Simulation summary

Task: estimate the DFT-HSE06 result for CuS₂Cl₆ (No. 2).
Answer: calculated band gap 2.08 eV

Q: What does DFT-HSE06 give for MgSO4 (I41/amd)?
A: The calculated band gap is 7.94 eV.